Calculated properties

Compound	Space group	System	Method	Remark	Result
TaWSe3Te	P3m1	+3% biaxial strain in the (0001) plane, other dimensions held	rSCAN	-	density of states N(E) averaged over approximately EF ± 0.2 eV 0.463 states/eV per atom
C15 V₂Ta	Fd3̄m	under uniaxial strain of -1% in the [110] direction	r²SCAN+SOC	-	density of states N(E) averaged over approximately EF ± 0.2 eV 1.319 states/eV per atom; E_strained − E_unstrained 0.470 meV per atom; uniaxial normal stress (compression negative) -1.060 GPa
orthorhombic MoTi₃	Cmcm	-	DFT-PBEsol	-	density of states N(E) averaged over approximately EF ± 0.2 eV 1.424 states/eV per atom; VRH shear modulus G 33.90 GPa; isotropic Young's modulus in the Voigt–Reuss–Hill (VRH) scheme 94.29 GPa; ν (Hill average) 0.391; speed of sound (longitudinal, polycrystalline) 5.503 km s⁻¹; polycrystalline transverse sound velocity 2.329 km s⁻¹
orthorhombic MoS₃	Imma	(001) in-plane biaxial strain of +1%	DFT-PBEsol	-	density of states N(E) averaged over approximately EF ± 0.2 eV 0.657 states/eV per atom; E_strained − E_unstrained 1.956 meV per atom; average in-plane stress (tensile positive) 1.721 GPa
cubic BiAuPt₆	Fm3̄m	-	AM05	-	density of states N(E) averaged over approximately EF ± 0.2 eV 0.886 states/eV per atom
tetragonal Ni₃Nb₂Mg	P4/mmm	(001) in-plane biaxial strain of +1.6%	r²SCAN+rVV10	-	density of states N(E) averaged over approximately EF ± 0.2 eV 0.766 states/eV per atom
cubic Mo₃Ti	Fm3̄m	-	DFT-PBEsol	-	density of states N(E) averaged over approximately EF ± 0.2 eV 0.778 states/eV per atom; average vF 5.736 10⁵ m/s
tetragonal In₃Pd₂Au	P4/mmm	-	DFT-PBEsol	-	density of states N(E) averaged over approximately EF ± 0.2 eV 0.307 states/eV per atom; orientationally averaged unscreened plasma frequency 6.915 eV; ωp (basal plane) 7.228 eV; intraband plasma energy for polarisation parallel to the c axis 6.243 eV; orientation-averaged ρλ product 11.60 10⁻¹⁶ Ω m²; basal-plane ρλ 10.87 10⁻¹⁶ Ω m²
cubic Pd₇Mn	Fm3̄m	at the lattice parameters of MnFe₇	TPSS	-	density of states N(E) averaged over approximately EF ± 0.2 eV 1.124 states/eV per atom; spin polarisation in the vicinity of the Fermi level -4.35 %; largest atomic spin magnetic moment 3.791 μB
D019 Ir₃W	P6₃/mmc	-	DFT-PBEsol	doubtful	density of states N(E) averaged over approximately EF ± 0.2 eV 0.601 states/eV per atom
CaLaAu2	Fm-3m	-	optB88-vdW	-	density of states N(E) averaged over approximately EF ± 0.2 eV 0.709 states/eV per atom; average vF 5.269 10⁵ m/s
LaNiPdAs2	I-4m2	-	DFT (LDA)	-	density of states N(E) averaged over approximately EF ± 0.2 eV 0.383 states/eV per atom
PtPdSe4	C2/m	+0.75% biaxial strain in the (100) plane	HSE06+D3(BJ)	-	density of states N(E) averaged over approximately EF ± 0.2 eV 0.218 states/eV per atom; E_strained − E_unstrained 1.333 meV per atom; average in-plane stress (tensile positive) 1.517 GPa
hexagonal W₃Ti₃Ge₂Si	P6̄2m	-	rMS-RPBEl	-	density of states N(E) averaged over approximately EF ± 0.2 eV 0.801 states/eV per atom
Li2AgSn	F-43m	-	vdW-DF2	-	density of states N(E) averaged over approximately EF ± 0.2 eV 0.305 states/eV per atom; average vF 9.093 10⁵ m/s; orientationally averaged unscreened plasma frequency 5.927 eV; orientation-averaged ρλ product 13.19 10⁻¹⁶ Ω m²
tetragonal NiPtCo₂Ru₂	P4/mmm	-	HSEsol	-	density of states N(E) averaged over approximately EF ± 0.2 eV 0.475 states/eV per atom; spin polarisation in the vicinity of the Fermi level -11.08 %; largest atomic spin magnetic moment 2.374 μB
trigonal NiRu₃Mo₂	P3m1	sheared by +0.75% between the [112̄0] and [11̄00] axes	DFT (LDA)	-	density of states N(E) averaged over approximately EF ± 0.2 eV 1.065 states/eV per atom
monoclinic Ag₂Sb	C2/c	-	SOGGA11	-	density of states N(E) averaged over approximately EF ± 0.2 eV 0.474 states/eV per atom; VRH shear modulus G 6.47 GPa; isotropic Young's modulus in the Voigt–Reuss–Hill (VRH) scheme 18.78 GPa; ν (Hill average) 0.452; speed of sound (longitudinal, polycrystalline) 2.924 km s⁻¹; polycrystalline transverse sound velocity 0.866 km s⁻¹
Ti5Pt3	Cmmm	-	DFT-PBEsol	-	density of states N(E) averaged over approximately EF ± 0.2 eV 1.277 states/eV per atom
monoclinic VTa₂N₃	Cm	-	DFT (LDA)	-	density of states N(E) averaged over approximately EF ± 0.2 eV 0.107 states/eV per atom
trigonal GeSnO	P3m1	-	vdW-DF3-opt2	-	density of states N(E) averaged over approximately EF ± 0.2 eV 0.586 states/eV per atom; average vF 5.936 10⁵ m/s
tetragonal AlCoIrTa	P4mm	-	DFT-r2SCAN	-	density of states N(E) averaged over approximately EF ± 0.2 eV 0.564 states/eV per atom; average vF 4.905 10⁵ m/s; orientationally averaged unscreened plasma frequency 5.585 eV; ωp (basal plane) 5.509 eV; intraband plasma energy for polarisation parallel to the c axis 5.734 eV; orientation-averaged ρλ product 9.183 10⁻¹⁶ Ω m²
β-Ni₄Mo	-	(001) in-plane biaxial strain of +1.5%	revTPSS	-	density of states N(E) averaged over approximately EF ± 0.2 eV 1.007 states/eV per atom
Zr6GaSb	Pm-3	-	DFT-HSE06	-	density of states N(E) averaged over approximately EF ± 0.2 eV 1.050 states/eV per atom
monoclinic NbTiHf₂N₄	P2/m	-	DFT-HSE06	-	density of states N(E) averaged over approximately EF ± 0.2 eV 0.316 states/eV per atom
ScZrSnN	P63mc	-	DFT-PBEsol	-	density of states N(E) averaged over approximately EF ± 0.2 eV 0.401 states/eV per atom; VRH shear modulus G 81.90 GPa; isotropic Young's modulus in the Voigt–Reuss–Hill (VRH) scheme 204.1 GPa; elastic stiffness coefficient c11 233.4 GPa; elastic stiffness coefficient c12 67.15 GPa; elastic stiffness coefficient c13 92.51 GPa
orthorhombic LiAuNb	Cmme	P = 12 GPa	BLYP	-	density of states N(E) averaged over approximately EF ± 0.2 eV 0.629 states/eV per atom
tetragonal CoTa₄Si	I422	ε = +1.6% along [110], all other strain components zero	DFT-HSE06	-	density of states N(E) averaged over approximately EF ± 0.2 eV 0.728 states/eV per atom; E_strained − E_unstrained 5.040 meV per atom; uniaxial normal stress (compression negative) 6.198 GPa
L12 Pd₃V	-	(111) in-plane biaxial strain of +2.4%	optB88-vdW	not the ground state	density of states N(E) averaged over approximately EF ± 0.2 eV 1.277 states/eV per atom; average vF 2.144 10⁵ m/s; spin polarisation in the vicinity of the Fermi level 84.75 %; largest atomic spin magnetic moment 1.416 μB; E_strained − E_unstrained 16.96 meV per atom; average in-plane stress (tensile positive) 7.419 GPa
orthorhombic PbMn₄Ca₂Ge₃	Amm2	-	DFT (LDA)	-	density of states N(E) averaged over approximately EF ± 0.2 eV 0.525 states/eV per atom; spin polarisation in the vicinity of the Fermi level 0.96 %; largest atomic spin magnetic moment 2.039 μB
cubic PbMn₃	Pm3̄m	-	DFT (LDA)	not the ground state	density of states N(E) averaged over approximately EF ± 0.2 eV 1.374 states/eV per atom; average vF 2.033 10⁵ m/s; spin polarisation in the vicinity of the Fermi level -33.98 %; largest atomic spin magnetic moment 3.360 μB
CrSi2-type TaGe₂	-	P = 10 GPa	r²SCAN+SOC	-	density of states N(E) averaged over approximately EF ± 0.2 eV 0.338 states/eV per atom